DFT results

When Ti2Si [P6_3/mmc, #194] is calculated with r2SCAN, the G is 94 GPa and the Young's modulus is 233 GPa.
We ran r2SCAN on HfBeSi [P6_3/mmc, #194] and found that its G is 127 GPa and its Young's modulus is 298 GPa.
When ThHfN2 [R-3m, #166] is calculated with r2SCAN, the G is 144 GPa and the Young's modulus is 353 GPa.
When Rh13Cu3 [Amm2] is calculated with r2SCAN, the G is 120 GPa and the Young's modulus is 311 GPa.
When NbRu2Pt [P4/mmm, #123] is calculated with r2SCAN+rVV10, the G is 176 GPa and the Young's modulus is 441 GPa.
We ran r2SCAN+rVV10 on RbAu3Se2 [P-3m1, #164] and found that its G is 9 GPa and its Young's modulus is 23 GPa.
We ran r2SCAN+rVV10 on Sc6ReSb2 [P-62m] and found that its G is 51 GPa and its Young's modulus is 126 GPa.
We ran r2SCAN+rVV10 on Cd32Be7AuTe40 [I-4, #82] and found that its G is 14 GPa and its Young's modulus is 39 GPa.